Simulation summary

When substitutional Zr on the Nb site (ZrNb) in Nb4Mo5 (I4/mmm) (1 in 12) is calculated with r2SCAN meta-GGA, the substitution energy is 0.46 eV.
When a neutral N-site vacancy (VN) in Hf4ZrN4 (I4/m) (36-atom cell, from the pure elements) is calculated with HSE06 hybrid DFT (remark: doubtful: it includes the strain energy of another functional's geometry), the E_form is 3.47 eV.
When the (110) facet of GdCuS2 (P21/c) (9.3 Å film) is calculated with HSE12s, the E_vac − E_CBM is 3.05 eV.
We ran BEEF-vdW on a neutral Ga vacancy (next to 3 P and 1 S) in In2Ga3P3S3 (Pm) (33-atom cell) (remark: doubtful) and found that its total spin moment m_s of the cell is 0.334 μB and its max. atomic spin moment m_s is 0.094 μB.
When the (100) facet of LaYBC2 (I4mm) (5.6 Å film) is calculated with r2SCAN meta-GGA (remark: doubtful: the cell's symmetry or starting geometry may have kept it from a lower structure), the electron work function is 3.72 eV.
We ran r²SCAN+rVV10 on the (001) facet of VMo2 (C2/m) (17.4 Å film) and found that its electron work function is 4.71 eV.
When BaSb2AlGaO7 (R3) is calculated with SevenNet-0 (machine-learned potential), the B_0 is 53 GPa.
We ran PBEsol+D3 on substitutional Ba on the K site (BaK) (next to 6 Cl) in K5AuCl4 (C2/m) (1 in 25) (remark: doubtful) and found that its total spin moment m_s of the cell is 0.000 μB and its max. atomic spin moment m_s is 0.000 μB.
We ran DFT (PBEsol) on Zn3CdHg2S6 (P1) and found that its CBM effective mass is 0.11 mₑ.
When La8Ag2Al (C2/m) is calculated with r2SCAN meta-GGA, the formation enthalpy is -0.17 eV/atom.
We ran r2SCAN meta-GGA on the (11-20) facet of Ta2CN (P-6m2) (6.0 Å film) and found that its surface energy σ is 2.95 J/m^2.
We ran r2SCAN meta-GGA on the (010) facet of Cd3HgS3Se (Cm) (4.2 Å film) and found that its ionisation energy is 6.18 eV.
When the (10-10) facet of PtAl4Si (R-3m) (4.9 Å film) is calculated with r2SCAN meta-GGA, the near-Fermi-level density of states (DOS, window half-width ≈ 0.2 eV) is 0.191 states/eV per atom.
When the (100) facet of MgPb4Se5 (C2/m) (12.2 Å film) is calculated with HSEsol, the calculated smallest direct gap is 1.511 eV.
When BaSrTaNbO6 (F-43m) is calculated with r2SCAN meta-GGA (remark: doubtful: two programs disagree under PBEsol), the R at 589 nm is 28.91 %, the RI at 589 nm is 0.456, the extinction coefficient κ (λ = 589 nm) is 0.667 and the extinction coefficient κ (λ = 193 nm) is 1.074.
When the (010) facet of Mg2Ta2O7 (P-1) (15.4 Å film) is calculated with TASK, the calculated smallest direct gap is 5.334 eV.
When V2HfMoO8 (Cmm2) is calculated with DFT (PBEsol), the V/N is 10.7 Å³ per atom.
When a neutral Pd-on-Hf antisite in HfPd2Au (P4/mmm) (32-atom cell, from the pure elements) is calculated with HSE06 hybrid DFT (remark: doubtful: it includes the strain energy of another functional's geometry), the E_form is 1.60 eV.
We ran HSE06 hybrid DFT on the (110) facet of La2AgCu (P4/mmm) (10.5 Å film) and found that its electron work function is 2.85 eV.
We ran r2SCAN meta-GGA on Y2Au2Hg3 (C2/m) and found that its V/N is 22.8 Å³ per atom.
When a neutral Ce-site vacancy (VCe) in CeCo3B2 (P6/mmm) (36-atom cell, from the pure elements) is calculated with r2SCAN meta-GGA (remark: doubtful), the E_form is 3.27 eV.
We ran DFT-LDA on a neutral Ga-site vacancy (VGa) (site 3 of 6) in Ga6P3As2Sb (Pmm2) (24-atom cell, from the pure elements) (remark: doubtful: it includes the strain energy of another functional's geometry) and found that its E_form is 3.97 eV.
When Cr substituting for Ta in GdTaO4 (P2/c) (1 in 4) is calculated with DFT (PBEsol), the length of lattice vector a is 5.107 angstrom, the lattice constant b is 5.455 angstrom, the c lattice constant is 5.296 angstrom, the average bond length at the dopant site (6 nearest neighbors) is 1.927 angstrom and the change in average atomic volume is -1.812 %.
When the (010) facet of V3W2Mo3 (Immm) (6.5 Å film) is calculated with HSE06 hybrid DFT (remark: doubtful: it includes the strain energy of another functional's geometry), the surface energy σ is 3.42 J/m^2.